Computed values

| Formula | System | Functional | ⁶⁹Ga quadrupolar coupling constant C$_{Q}$ [MHz] | η | N↑ − N↓ in the atom's Voronoi cell [electrons] | l = 0 projected spin population in the atom's PAW sphere [electrons] | Local p-channel spin population (PAW-sphere projection) [electrons] | d-projected spin magnetization within the atom's PAW sphere [electrons] |
|---|---|---|---|---|---|---|---|---|
| gallium mononitride | Ni atom occupying a Ga lattice site, charge -1, spin 1, about C1 symmetry, nucleus: Ga with 4 N at 1.90 to 1.96 Å, 3.17 Å from the atom with the most spin | hybrid DFT (HSE06) | -12.7 | 0.20 | 0.002 | 0.001 | 0.002 | 0.001 |